Q: What does r2SCAN on HSE06 geometries give for vanadium (V, which isn't a vacancy) on Si's site next to interstitial C in 4H-SiC (P63mc) (4H polytype, charge +2, spin 1/2, on the quasi-cubic site of Si, about Cs symmetry, nucleus: C with 2 C at 1.44 to 1.46 Å and 1 V at 1.78 Å, part of the defect, 1.78 Å from the atom with the most spin)?
A: The spin density integrated over the atom's Voronoi cell is 0.243 electrons.

Q: What does r2SCAN on HSE06 geometries give for the (Ta_{Hf}–Y_{Hf}) defect complex in polar orthorhombic hafnium dioxide (No. 29) (charge +1, spin 1/2, about C1 symmetry, nucleus: Hf with 7 O at 2.08 to 2.25 Å, 2.11 Å from the atom with the most spin) (remark: the electron may be partly the host's own)?
A: The spin density integrated over the atom's Voronoi cell is -0.011 electrons.

Q: What does HSE06 give for the (Ge_{La}–Ge_{La}) defect complex in hexagonal lanthanum(III) oxide (No. 164) (charge -1, spin 1/2, about C1 symmetry, nucleus: La with 7 O at 2.30 to 2.93 Å, 3.82 Å from the atom with the most spin) (remark: this charge is never the stable one)?
A: The spin density integrated over the atom's Voronoi cell is 0.007 electrons, the atomic s spin population ρs (PAW sphere) is 0.001 electrons, the Np↑ − Np↓ in the atom's PAW sphere is 0.001 electrons, the Nd↑ − Nd↓ in the atom's PAW sphere is 0.003 electrons and the Nf↑ − Nf↓ in the atom's PAW sphere is 0.001 electrons.

Task: estimate the r2SCAN on HSE06 geometries result for the Tc_{Zr} defect in monoclinic zirconium oxide (charge -3, spin 1, about C1 symmetry, nucleus: Tc with 4 O at 1.98 to 2.13 Å and 2 Zr at 2.71 to 2.75 Å, part of the defect and with the most spin) (remark: this charge is never the stable one; the ground state is unsure).
Answer: spin density integrated over the atom's Voronoi cell 1.813 electrons

Task: estimate the HSE06 result for the (Se_{Si}–Te_{Si}) defect complex in elemental silicon-I (charge +1, spin 1/2, about C3v symmetry, nucleus: Se with 3 Si at 2.41 to 2.42 Å, part of the defect, 2.41 Å from the atom with the most spin) (remark: probably depends on the cell's size; sensitive to the k-mesh).
Answer: spin density integrated over the atom's Voronoi cell 0.027 electrons, atomic s spin population ρs (PAW sphere) 0.026 electrons, Np↑ − Np↓ in the atom's PAW sphere -0.007 electrons and Nd↑ − Nd↓ in the atom's PAW sphere 0.003 electrons

Q: What does HSE06 give for interstitial Ti in zinc-blende GaAs (F-43m) (charge +1, spin 3/2, about Td symmetry, nucleus: Ga with 4 As at 2.45 to 2.46 Å, 6.21 Å from the atom with the most spin, mean of 12 alike)?
A: The spin density integrated over the atom's Voronoi cell is 0.001 electrons and the Np↑ − Np↓ in the atom's PAW sphere is 0.001 electrons.

Task: estimate the PBEsol on HSE06 geometries result for the (Y_{Hf}–Y_{Zr}) defect complex in HfZrO4 (hafnium zirconate) (No. 7) (polar orthorhombic phase, Hf and Zr in alternate (001) planes, charge -1, spin 1/2, about C1 symmetry, nucleus: Y with 7 O at 2.20 to 2.34 Å, part of the defect, 3.9 Å from the atom with the most spin) (remark: this charge is never the stable one).
Answer: spin density integrated over the atom's Voronoi cell 0.000 electrons